Calculated properties

hydrogen-terminated germanium (111) with one Ge-H bond per top-layer atom, etch step (*Ge)GeHCl2 + H2O(g) → *GeH + GeHCl2(OH)(g) (H2O breaking the last Ge-Ge back bond), 1.25 nm² cell by r²SCAN+rVV10 (remark: so low a frequency is only rough) -> lower bound on the transition state's imaginary frequency 169 cm-1